{"formula": "AlIn₃Sb₃N", "sg": "R3m", "xc": "TPSS", "energy of mixing from In4Sb3N and Al4Sb3N in the P-43m structure [meV/atom]": -22.14}